Simulation summary

We ran AM05 on La6Co2Pd (P-31c) (remark: doubtful: it includes the strain energy of another functional's geometry) and found that its energy relative to the P-31m order with 67% unlike pairs is -1.600 meV/atom.